DFT results

Within DFT-HSE06, ScAg₂Ga (P4/mmm, tetragonal) (with the lattice vectors of ScPd₂Ga) (remark: doubtful: the k-mesh, or the interpolation on it, may be too coarse) is found to have a D(E) averaged from about 0.2 eV below to about 0.2 eV above E_F of 0.364 states/eV per atom and an average v_F of 5.878 10⁵ m/s. Within DFT (LDA), ZrTa₅ (Cmmm, orthorhombic) is found to have a D(E) averaged from about 0.2 eV below to about 0.2 eV above E_F of 1.460 states/eV per atom.